Ta2Zn3Pt3 [Pmc21], 2/2 SL
functional: r2SCAN meta-GGA
E_f: -0.34 eV per atom

ordered SrSi0.5Ge0.5O3 [Pmma], 2/2 SL
functional: SevenNet-l3i5 (machine-learned potential)
E_f: -2.44 eV per atom

BaAgS2 [Cmcm]
functional: DFT-LDA
density of states N(E) averaged over approximately EF ± 0.4 eV: 0.372 states/eV per atom

Cr4CoNiB4 [Pmmn], 2 + 2 superlattice
functional: MACE-MPA-0 (machine-learned potential)
bulk modulus: 293 GPa

Sc2NiPd [P4/mmm], 1 + 1 superlattice
functional: HSE06 hybrid DFT
remark: doubtful: it includes the strain energy of another functional's geometry
E_f: -0.78 eV per atom

reidite (zirconium silicate)
functional: WC
computed VBM–CBM gap: 4.17 eV
observed: ZrSiO4 (amorphous): band gap = 6.0 eV

ordered In0.75Ga0.25Se0.5S0.5 [Pm]
functional: DFT (PBEsol)
volume: 23.6 Å3/atom

Ta3Al [Cmcm]
functional: r2SCAN meta-GGA
density of states N(E) averaged over approximately EF ± 0.4 eV: 0.531 states/eV per atom